CCSD(T)//ωB97X-D3(BJ) gives dissociative ionization of gaseous MoHF4 into MoF4 + H⁺ + 2 e⁻ by electron impact (remark: not checked against measurements) a thermochemical threshold energy at 0 K of 15.42 eV.

PBE0-D3(BJ)//ωB97X-D3(BJ) predicts that the InClBr⁻ + Br dissociation channel of electron attachment to an isolated InClBr2 molecule (remark: not checked against measurements) has a thermochemical threshold energy at 0 K of -0.09 eV.

B2GP-PLYP-D3(BJ)//ωB97X-D3(BJ) gives the gas-phase ion-pair formation e⁻ + Rh(NMe2)3 → Rh(NMe2)2⁺ + NMe2⁻ + e⁻ (remark: not checked against measurements; the double hybrid and the other functionals disagree; a ground state's spin is unsure) a thermochemical threshold energy at 0 K of 9.41 eV.

B2GP-PLYP-D3(BJ)//ωB97X-D3(BJ) predicts that the gas-phase dissociative ionization e⁻ + tBuNH2 → tBu + NH2⁺ + 2 e⁻ (parent molecule: tert-butylamine) (remark: this method's mean absolute error is over its lab check's limit) has a thermochemical threshold energy at 0 K of 14.57 eV.

B2GP-PLYP-D3(BJ)//ωB97X-D3(BJ) predicts that the gas-phase dissociative electron attachment e⁻ + InMe2(NCO) → InMe2⁻ + NCO (remark: not checked against measurements) has a thermochemical threshold energy at 0 K of 3.07 eV.

ωB97M-V//ωB97X-D3(BJ) predicts that the gas-phase dissociative electron attachment e⁻ + IrCp(chd) → Ir(chd)⁻ + Cp (chd: 1,3-cyclohexadiene) (remark: not checked against measurements) has a thermochemical threshold energy at 0 K of 4.88 eV.

B2GP-PLYP-D3(BJ)//ωB97X-D3(BJ) gives the gas-phase dissociative ionization e⁻ + InMe(SH) → InMe⁺ + SH + 2 e⁻ (remark: not checked against measurements) a thermochemical threshold energy at 0 K of 9.11 eV.

r2SCAN-D4//ωB97X-D3(BJ) gives the SiBr2⁻ + Br dissociation channel of electron attachment to an isolated SiBr3 molecule (remark: not checked against measurements) a thermochemical threshold energy at 0 K of 0.90 eV.

ωB97M-V//ωB97X-D3(BJ) gives the gas-phase dissociative ionization e⁻ + WOCl2 → WOCl⁺ + Cl + 2 e⁻ (remark: not checked against measurements; a ground state's spin is unsure) a thermochemical threshold energy at 0 K of 13.21 eV.

PBE0-D3(BJ)//ωB97X-D3(BJ) gives the gas-phase dissociative ionization e⁻ + ScBr2(NH2) → ScBr(NH2) + Br⁺ + 2 e⁻ (remark: not checked against measurements) a thermochemical threshold energy at 0 K of 16.42 eV.

B2GP-PLYP-D3(BJ)//ωB97X-D3(BJ) gives the gas-phase ion-pair formation e⁻ + ZnMe(SiCl3) → Zn(SiCl3)⁺ + CH3⁻ + e⁻ (remark: not checked against measurements) a thermochemical threshold energy at 0 K of 10.23 eV.

r2SCAN-D4//ωB97X-D3(BJ) gives the gas-phase dissociative electron attachment e⁻ + ScCl3(OMe2) → ScCl2(OMe2) + Cl⁻ (remark: not checked against measurements) a thermochemical threshold energy at 0 K of 1.72 eV.